Calculated properties

When Si solute at the (11-22)[1-100] symmetrical tilt grain boundary in hcp Ru (1 solute atom per 0.95 nm²) is calculated with r2SCAN (remark: only its sign was checked against measurements; the host has moments that may be an artifact), the Rice-Wang change in cleavage work per impurity atom (negative when embrittling), impurity at its minimum-energy site on either cleaved surface is -1.33 eV and the ΔW_sep per unit area with the solute on its preferred fracture surface, at the most stable site is -0.23 J/m^2. We ran PBEsol on substitutional B on Si sites at the CoSi(001)/TiN(111) interface (B20 CoSi, Ti-terminated TiN) (1.15 nm² of interface per solute atom, surface cell ratio 6:15, relative rotation 0°, residual TiN strain 1.5% / -2.4%) (remark: the same calculation in r2SCAN missed its lab check; an idealized interface, with no sites tried inside the TiN; the interface was relaxed in a higher electronic state; the conductor would break within itself first) and found that its ΔW_sep per solute atom (Rice-Wang), solute on the TiN fracture surface, negative for embrittlement is 3.07 eV.